pyrochlore Cd₂Ir₂O₇ by PBEsol -> formation energy -0.96 eV/atom
Gd3Co4Ge4 (I-43m) by r²SCAN -> formation energy -0.54 eV/atom
TiCu3Ag (Pnma), no spin by r2SCAN+rVV10 -> formation energy 0.01 eV/atom
MgCd24Be5Se30 (C2) by HSEsol -> formation energy -0.77 eV/atom
trigonal MgZn₄O₅ (P3m1, #156) by r²SCAN -> formation energy -1.88 eV/atom
tetragonal MgZnS₂ (P-4m2, #115) by r²SCAN -> formation energy -1.30 eV/atom
cubic Rb₂LiMoCl₆ (Fm-3m, #225) by r2SCAN+U+rVV10 -> formation energy -1.90 eV/atom
orthorhombic Sc₂TeS₂ (Immm, #71) by HSE06 -> formation energy -1.89 eV/atom